Calculated properties

| formula | method | remark | result |
|---|---|---|---|
| TaIr on 4H-SiC(000-1) | r2SCAN with HSE06 band edges | this method failed its lab check | Schottky barrier to the conduction band 0.93 eV; Schottky barrier to the valence band 2.21 eV |
| Rh2Sn on diamond(001) | r2SCAN with HSE06 band edges | this method failed its lab check | Schottky barrier to the conduction band 4.41 eV; Schottky barrier to the valence band 0.89 eV |
| Ti(0001) (P6₃/mmc)/LaBi(100) (Fm3̄m) interface | r2SCAN+rVV10 | - | work of separation (WoS) 2.09 J/m²; shortest interatomic distance across the interface 2.81 angstrom; Φ(Ti) − Φ(LaBi) 0.88 eV |
| ZnO(0001) covered by ZrNi | r2SCAN | - | interface energy -3.57 J/m² |